DFT results

| Crystal | Symmetry | Case | Method | Remark | Result |
|---|---|---|---|---|---|
| hexagonal Mn3ZnC2 | P63/mmc | ferromagnetically ordered | DFT (PBEsol) | - | elastic tensor component C13 135.8 GPa; elastic tensor component C33 310.6 GPa; elastic tensor component C44 104.1 GPa; largest local magnetic moment (spin contribution) 1.906 μ_B; Voigt-Reuss-Hill Poisson ratio ν_VRH 0.273; speed of sound (longitudinal, polycrystalline) 6.765 km/s |
| tetragonal BaMnSb | P4/nmm | - | hybrid DFT (HSE06) | not the ground state | total magnetic moment per atom 1.37 μ_B/atom |